bare Ru(10-10), reaction HfCl4 → HfCl4* (between the inhibitors) at a full inhibitor layer of (dimethylamino)trimethylsilane (bound by SiMe3(NMe2) → SiC5H14N* + ½ H2; 2.2 per nm²), 0.92 nm² cell, gas at 10 Pa by transition-state theory on optB88-vdW//r2SCAN+rVV10 (remark: not checked against measurements; from a constrained structure, not a true saddle; its electronic state is in doubt; r2SCAN+rVV10's magnetism here may be an artefact; the top may be a constrained point on the way into the layer; with estimated vibrations) -> Arrhenius Ea of the reaction from the adsorbed state at 250 °C 0.48 eV, log10[k(250 °C)/s⁻¹] for the adsorbed precursor state reacting 8.8, log kb (base 10, backward reaction, s⁻¹) at 250 °C -3.2, log10 of the reaction probability per impingement at T = 250 °C -0.8
a-HfO2 with a surface OH coverage of 6.7 per nm², dimethylbis(methylcyclopentadienyl)hafnium adsorbed on a full inhibitor layer of acetylacetone (enol) (bound by Hacac + OH* → C5H7O2* + H2O; 3.3 per nm²), less one molecule per cell,, cell footprint 1.19 nm² by HSE06-D3(BJ)//r2SCAN+rVV10 (remark: not checked against measurements; one patch of a glass that a learned potential made) -> E_ads of the molecule (negative = bound) -0.80 eV
(0001) surface of wurtzite CoO bearing 5.7 bridging OH groups per square nanometre, representing cobalt native oxide, reaction [C4H9O3P]H* + MoO2Cl2 → [C4H9O3P]MoOCl2(OH)* at a full inhibitor layer of butylphosphonic acid (bound by BuPO3H2 → PC4H10O3* + H*; 2.8 per nm²), cell footprint 1.40 nm² by rev-vdW-DF2//r2SCAN+rVV10 (remark: not checked against measurements; this method nearly closes the oxide's gap) -> transition-state energy referenced to the reactants at infinite separation -0.79 eV, activation barrier from the adsorbed state 0.10 eV
bare (111) face of platinum, HfCl4 adsorbed on a full inhibitor layer of trimethoxy(propyl)silane (bound by Si(nPr)(OMe)3 → SiC6H15O3* + ½ H2; 1.8 per nm²), cell footprint 1.67 nm² by transition-state theory on optB88-vdW//r2SCAN+rVV10 (remark: not checked against measurements; with estimated vibrations) -> log10 k_des (k_des in s⁻¹) for desorption of the intact molecule at 150 °C 1.6, log10 k_des (k_des in s⁻¹) for desorption of the intact molecule at 250 °C 4.6, log10 k_des (k_des in s⁻¹) for desorption of the intact molecule at 350 °C 6.6
clean TiN(100) surface, reaction RuCpEt(CO)2 → Ru(C5H5)(CO)2* + Et* (RuCpEt(CO)2 = dicarbonyl(cyclopentadienyl)(ethyl)ruthenium) at a full inhibitor layer of bis(dimethylamino)dimethylsilane (bound by SiMe2(NMe2)2 → SiC4H12N* + C2H6N*; 1.1 per nm²), cell footprint 1.78 nm² by r2SCAN+rVV10 (remark: not checked against measurements; its electronic state is in doubt; other bonds change too; the inhibitors move aside, over an unknown barrier) -> transition-state energy referenced to the reactants at infinite separation 0.60 eV, activation barrier from the adsorbed state 1.44 eV, change in transition-state energy due to the inhibitor (inhibited − uninhibited, most favorable site on each) 0.93 eV, reaction energy from the separated reactants to the adsorbed products -0.65 eV
bare cubic TaN(100), distorted, reaction MoO2(acac)2 → C10H13MoO6* + H* (by C-H scission, with the H going to the surface's N; MoO2(acac)2 = bis(acetylacetonato)dioxomolybdenum), cell footprint 1.54 nm² by optB88-vdW//r2SCAN+rVV10 (remark: r2SCAN+rVV10 missed its lab check on barriers; a structure isn't fully relaxed; crowded by its periodic images; its electronic state is in doubt; other bonds change too; the adsorbed molecule has a nearly broken bond; the ideal slab's distortion is peculiar to this cell) -> activation barrier from the adsorbed state 1.10 eV
amorphous WO3 with 4.1 OH per nm² (a model of tungsten's native oxide), carrying the product of O-H* + Ru(EtCp)(NC4H4) → O-Ru(EtCp)* + pyrrole, reaction Ru(EtCp)* + H2 → RuH* + EtCpH, cell footprint 1.46 nm² by r2SCAN+rVV10 (remark: a structure isn't fully relaxed; one patch of a glass that a learned potential made; the reference surface relaxed to a lower form) -> product-state length of the newly formed Ru–H bond 1.55 Å
bare (111) face of copper, reaction C4H3S* + H2 → thiophene + H* at a full inhibitor layer of thiophene (bound by thiophene → C4H3S* + ½ H2; 4.7 per nm²), cell footprint 1.48 nm² by RPBE//r2SCAN+rVV10 (remark: r2SCAN+rVV10 missed its lab check on layers' densities and losses) -> activation barrier from the adsorbed state 1.42 eV, transition-state energy referenced to the reactants at infinite separation 1.43 eV, reaction energy from the separated reactants to the adsorbed products -1.14 eV, reaction energy from the separated reactants to the separated products -1.68 eV, overall reaction energy, separated reactants to separated products (annealed surface) -1.86 eV, desorption energy E_des of the gas-phase product -0.54 eV
a-SiO2 (4.1 OH/nm²) bearing O-Co(C5H5)* formed by O-H* + Cp2Co → O-Co(C5H5)* + CpH, reaction Co(C5H5)* + H2 → CoH* + CpH, cell footprint 1.45 nm² by ωB97M-V//r2SCAN+rVV10 (remark: not checked against measurements; a spin crossing wasn't calculated; one patch of a glass that a learned potential made; the precursor's own reaction is doubtful; the slab has a lower form) -> activation barrier from the adsorbed state 1.03 eV, transition-state energy referenced to the reactants at infinite separation 0.98 eV
bare (110) face of tungsten, reaction C9H13O3Si* + H2O → SiPh(OMe)3 + OH* at a full inhibitor layer of trimethoxy(phenyl)silane (bound by SiPh(OMe)3 → SiC9H13O3* + ½ H2; 1.3 per nm²), in-plane cell area 1.48 nm², pressure of the gas 10 Pa by transition-state theory on r2SCAN+rVV10 (remark: this method missed its lab check on layers' densities and losses; some of the layer's molecules broke further as it was packed) -> Arrhenius-form activation energy for release of the gaseous product from the surface at 250 °C 3.73 eV, log10 of the pre-exponential of the product desorption step in s⁻¹ at 250 °C 22.4, 250 °C desorption rate constant of the gaseous product, as log10(k/s⁻¹) -13.5
Si0.5Ge0.5(100)-(2×1) with the dangling bond of each dimer atom saturated by one Cl, reaction Cl* + PH2(tBu) → H* + PH(tBu)Cl (PH2(tBu) = (tert-butyl)phosphine), in-plane cell area 1.22 nm², pressure of the gas 10 Pa by transition-state theory on optB88-vdW//r2SCAN+rVV10 (remark: r2SCAN+rVV10 missed its lab check on sticking probabilities; a lower path may exist; a lower, reacted state exists; one random arrangement of the alloy; with estimated vibrations) -> log10[k(250 °C)/s⁻¹] for the adsorbed precursor state reacting -5.1
amorphous Al2O3 with 7.2 OH per nm², reaction O-H* + Ru(dmpd)2 → O-Ru(dmpd)* + Hdmpd (Ru(dmpd)2 = bis(2,4-dimethylpentadienyl)ruthenium), 2.22 nm² cell by r2SCAN+rVV10 (remark: one patch of a glass that a learned potential made; the slab has a lower form) -> product-state length of the newly formed Ru–O bond 2.04 Å